With HSE, we obtain for substitutional As on the Zr site in monoclinic ZrO2 (P21/c, No. 14) (most stable geometry for each charge state) (remark: not checked against measurements) a minimum principal component of the elastic dipole tensor, charge state +1, Fermi level at the valence band maximum (positive for expansion) of -18.2 eV, a middle of the three eigenvalues of the elastic dipole P, charge state q = +1, Fermi level pinned at the VBM, P > 0 for expansion of -5.6 eV and a P1 in the +1 charge state for EF = Ev (elastic dipole principal values ordered P1 ≥ P2 ≥ P3, positive for dilatation of the crystal) of 3.9 eV.
With DD-r2SCAN, we obtain for C on O's site next to a vacancy of O in monoclinic HfO2 (P21/c) (in its lowest form at each charge) (remark: not checked against measurements) a minimum principal component of the elastic dipole tensor, charge state -2, Fermi level at the valence band maximum (positive for expansion) of 2.2 eV, a middle of the three eigenvalues of the elastic dipole P, charge state q = -2, Fermi level pinned at the VBM, P > 0 for expansion of 7.3 eV and a P1 in the -2 charge state for EF = Ev (elastic dipole principal values ordered P1 ≥ P2 ≥ P3, positive for dilatation of the crystal) of 16.0 eV.
With DD-r2SCAN, we obtain for the Al-As pair (Al(C)–As(C)) in diamond (C) (most stable geometry for each charge state) (remark: the pair may not be bound) a minimum principal component of the elastic dipole tensor, charge state +1, Fermi level at the valence band maximum (positive for expansion) of 30.7 eV, a middle of the three eigenvalues of the elastic dipole P, charge state q = +1, Fermi level pinned at the VBM, P > 0 for expansion of 66.7 eV and a P1 in the +1 charge state for EF = Ev (elastic dipole principal values ordered P1 ≥ P2 ≥ P3, positive for dilatation of the crystal) of 66.7 eV.
With DD-r2SCAN, we obtain for the F-vacancy pair (F(O)–Vac(O)) in rutile SnO2 (most stable geometry for each charge state) (remark: not checked against measurements) a minimum principal component of the elastic dipole tensor, charge state +1, Fermi level at the valence band maximum (positive for expansion) of -5.3 eV, a middle of the three eigenvalues of the elastic dipole P, charge state q = +1, Fermi level pinned at the VBM, P > 0 for expansion of -0.4 eV and a P1 in the +1 charge state for EF = Ev (elastic dipole principal values ordered P1 ≥ P2 ≥ P3, positive for dilatation of the crystal) of 9.8 eV.
Calculations on the As-O pair (As(Si)–O(i)) in Si (most stable geometry for each charge state) with r²SCAN yield a minimum principal component of the elastic dipole tensor, charge state +1, Fermi level at the valence band maximum (positive for expansion) of 3.5 eV, a middle of the three eigenvalues of the elastic dipole P, charge state q = +1, Fermi level pinned at the VBM, P > 0 for expansion of 3.8 eV and a P1 in the +1 charge state for EF = Ev (elastic dipole principal values ordered P1 ≥ P2 ≥ P3, positive for dilatation of the crystal) of 18.5 eV.
With HSE, we obtain for the N-vacancy pair (N(As)–Vac(As)) in CuAu-I ordered In0.5Ga0.5As (P-4m2, No. 115) (ordered phase of the alloy, lowest-energy point on the hopping path) (remark: a rival form or path lies close; not checked against measurements) a minimum principal component of the elastic dipole tensor, charge state +1, Fermi level at the valence band maximum (positive for expansion) of -22.4 eV, a middle of the three eigenvalues of the elastic dipole P, charge state q = +1, Fermi level pinned at the VBM, P > 0 for expansion of -18.1 eV and a P1 in the +1 charge state for EF = Ev (elastic dipole principal values ordered P1 ≥ P2 ≥ P3, positive for dilatation of the crystal) of -5.9 eV.
With HSE, we obtain for a N interstitial defect in hexagonal La2O3 (P-3m1, No. 164) (in the energetically most favorable arrangement on its migration route) (remark: not checked against measurements) a minimum principal component of the elastic dipole tensor, charge state +3, Fermi level at the valence band maximum (positive for expansion) of 8.1 eV, a middle of the three eigenvalues of the elastic dipole P, charge state q = +3, Fermi level pinned at the VBM, P > 0 for expansion of 8.9 eV and a P1 in the +3 charge state for EF = Ev (elastic dipole principal values ordered P1 ≥ P2 ≥ P3, positive for dilatation of the crystal) of 19.7 eV.
With r²SCAN, we obtain for substitutional Si on the Zn site in ZnO (most stable geometry for each charge state) (remark: not checked against measurements) a minimum principal component of the elastic dipole tensor, charge state +2, Fermi level at the valence band maximum (positive for expansion) of 0.7 eV, a middle of the three eigenvalues of the elastic dipole P, charge state q = +2, Fermi level pinned at the VBM, P > 0 for expansion of 2.5 eV and a P1 in the +2 charge state for EF = Ev (elastic dipole principal values ordered P1 ≥ P2 ≥ P3, positive for dilatation of the crystal) of 2.5 eV.